Computed values

Formula & Space group & System & Method & Remark & Result \\
\hline
RhCoNiAl & I-4m2 & Li substituting for Ni, 1 in 8 & DFT-r2SCAN & doubtful: the cell's symmetry or starting geometry may have kept it from a lower structure & DOS within ~0.4 eV of E$_{F}$ 0.527 states/eV per atom; spin polarization ratio near the Fermi energy -44.33 %; net spin magnetisation per cell 17.96 Bohr magnetons; maximum local spin moment 1.636 Bohr magnetons \\
NiCo$_{2}$Ti$_{2}$Si$_{4}$ & P-3m1 & - & DFT-r2SCAN & - & a 3.809 Å; cell length c 9.815 Å \\
TiZr$_{2}$Mg & P4/mmm & neutral H$_\text{i}$ center, 36-atom cell, from the pure elements & DFT-r2SCAN & - & formation enthalpy -0.79 eV \\
ZnHf$_{4}$N$_{2}$S & P-6m2 & Se$_\text{N}$ center, 1 in 8 & MACE-MPA-0 (machine-learned potential) & - & substitutional energy 3.37 eV \\
SnSi$_{3}$ & P-4m2 & neutral V$_\text{Si}$ center (next to 2 Si and 2 Sn), 32-atom cell & DFT-PBEsol & - & calculated HOMO-LUMO gap 0.032 eV \\
ZnAu$_{2}$Mg$_{4}$ & R-3m & In$_\text{Zn}$ center, 1 in 7 & DFT-PBEsol & - & substitutional energy 0.17 eV \\
Ag$_{7}$Pd$_{2}$Ba$_{3}$ & R-3m & - & PET-MAD-S 1.6 (machine-learned potential) & - & bulk modulus B 59 GPa \\
HfGe$_{2}$BiO$_{8}$ & I-4m2 & - & DFT-PBEsol & without LO-TO splitting & top zone-centre optical mode 837 1/cm \\